DFT results

bare (111)-oriented platinum surface, As atom (bonded to 3 H, and to Pt of the surface) of intact adsorbed AsH3, coverage 0.94 per nm² by PBEsol ΔSCF on r2SCAN+rVV10 geometries (remark: its lab check passed, but had no case like this; its calibration, in a metal, may not carry over; at best metastable, as a reacted form is lower) -> BE(As 3d5/2) relative to the Fermi edge with single-line experimental calibration 42.48 eV